Calculated properties

Q: What does HSE06 hybrid DFT give for Li3P7 (P63)?
A: The calculated direct band gap is 3.23 eV.

Q: What does HSE06 hybrid DFT give for O1-LiTiS2?
A: The calculated direct band gap is 1.77 eV and the theoretical density is 2.99 g/cm^3.

Q: What does HSE06 hybrid DFT give for MgCd2As2 (P-3m1)?
A: The calculated direct band gap is 0.57 eV and the theoretical density is 5.92 g/cm^3.

Q: What does HSE06 hybrid DFT give for Y2Cu2O5 (Pna21)?
A: The calculated direct band gap is 3.63 eV.

Q: What does HSE06 hybrid DFT give for RbAlMo2O8 (P-3m1)?
A: The calculated direct band gap is 5.43 eV.

Task: estimate the r²SCANh result for RbNiMoF6 (F-43m).
Answer: calculated direct band gap 4.10 eV and theoretical density 4.37 g/cm^3

Q: What does HSE06 hybrid DFT give for Pb2Cl3F (Fdd2)?
A: The calculated direct band gap is 4.75 eV, the theoretical density is 5.35 g/cm^3 and the E_hull (compound itself excluded from the hull) is 68 meV per atom.

Task: estimate the HSE06 hybrid DFT result for LuCuSe2 (P3m1).
Answer: calculated direct band gap 2.43 eV

Task: estimate the DFT (PBE) result for CuAuF5 (C2/c).
Answer: calculated direct band gap 0.20 eV

Q: What does HSE06 hybrid DFT give for NaCaYF6 (P312)?
A: The calculated direct band gap is 9.16 eV.

Q: What does HSE06 hybrid DFT give for ordered Na0.5Li0.5LuO2 (Cccm)?
A: The calculated direct band gap is 5.80 eV and the theoretical density is 7.38 g/cm^3.

Q: What does HSE06 hybrid DFT give for KZnSb (P63/mmc)?
A: The calculated direct band gap is 1.25 eV, the theoretical density is 3.95 g/cm^3 and the E_hull (compound itself excluded from the hull) is -104 meV per atom.

Q: What does HSE06 hybrid DFT give for RbCdBr3 (P4/mbm)?
A: The calculated direct band gap is 2.53 eV.

Task: estimate the HSEsol result for RbAgHgTe2 (P2/m).
Answer: calculated direct band gap 0.74 eV, theoretical density 6.66 g/cm^3 and E_hull (compound itself excluded from the hull) 14 meV per atom

Task: estimate the r²SCAN+rVV10 result for RaSr2I6 (P31m).
Answer: calculated direct band gap 4.13 eV

Task: estimate the r²SCAN+rVV10 result for He2NiO2 (R-3m).
Answer: calculated direct band gap 2.07 eV

Q: What does HSE06 hybrid DFT give for Ru2ZrGe (Fm-3m)?
A: The calculated direct band gap is 0.70 eV.

Q: What does HSE06 hybrid DFT give for Li4HfO4 (Cmcm)?
A: The calculated direct band gap is 6.19 eV, the calculated band gap in the presence of spin-orbit coupling is 6.03 eV, the theoretical density is 4.72 g/cm^3 and the E_hull (compound itself excluded from the hull) is 68 meV per atom.

Q: What does r2SCAN meta-GGA give for MgCr3HfN5 (Cm)?
A: The calculated direct band gap is 0.75 eV.

Task: estimate the HSE06 hybrid DFT result for HgIn2SiTe4 (I-42m).
Answer: calculated direct band gap 0.18 eV

Q: What does HSE06 hybrid DFT give for TlLu2CuS4 (R3m)?
A: The calculated direct band gap is 2.93 eV.

Q: What does HSE06 hybrid DFT give for Na3ScO2(N3)2 (R-3m)?
A: The calculated direct band gap is 5.23 eV.

In experiments on LiInSe2 (Pna21), the band gap is 2.86 eV.
Q: What does HSE06 hybrid DFT give for chalcopyrite LiInSe2 (I-42d)?
A: The calculated direct band gap is 2.57 eV.

Task: estimate the vdW-DF3-opt2 result for TaTcO4Cl4 (Cmm2) (spin-paired calculation).
Answer: calculated direct band gap 1.09 eV